Calculated properties

1. Cr3GaTiSe8 (chromium gallium titanium selenide) [#160], parallel spins: AM05 density of states within about 0.4 eV of the Fermi level 0.266 states/eV per atom, spin polarisation near the Fermi level 79.78 %, largest spin moment on one atom 2.840 μB